Computed values

## rhombohedral AsB₂P (R3m), +1.2% biaxial strain in the (10-10) plane
PBEsol results
calculated band gap: 0.8 eV

## rhombohedral ordered CdS₀.₅Te₀.₅ (R3m), R3m order with 38% unlike pairs
HSE06 results
calculated band gap: 0.9 eV

## rhombohedral In₂Pb₅ (R3̄m)
PBEsol results
calculated band gap: 0.0 eV

## In2Bi3Sb (P-6m2), -1.5% uniaxial strain along [0001]
SCAN results
calculated band gap: 0.0 eV

## AlGaNb2O8 (Cm), +1% uniaxial strain along [001]
HSE06 results
calculated band gap: 5.0 eV

## orthorhombic PdTa₄ (Fmmm), on the lattice of Ta4Ni
PBEsol results
calculated band gap: 0.0 eV

## hexagonal Au₂Lu (P6/mmm), +1.2% uniaxial strain along [0001]
r²SCAN+D4 results
calculated band gap: 0.0 eV

## tetragonal Ni₈Zr (I4/mmm), on the lattice of ZrIr8
PBEsol+DMFT results
calculated band gap: 0.0 eV

## orthorhombic KSTl (Pnma)
MS-PBEl results
calculated band gap: 1.7 eV

## C12H4Cl4S4 (P21/c), at 3 GPa
DD-RSH-CAM results
calculated band gap: 4.1 eV

## cubic Mn₄MoTi (F4̄3m)
HSE06 results
calculated band gap: 0.0 eV

## orthorhombic ordered Ga₀.₆Al₀.₄P₀.₈Sb₀.₂ (Imm2)
evGW0@PBEsol results
calculated band gap: 1.5 eV